{"compound": "Mg₄Bi₆O₁₃", "space_group": "Amm2, #38", "method": "MACE-MPA-0 (machine-learned potential)", "E_form [eV/atom]": -1.78}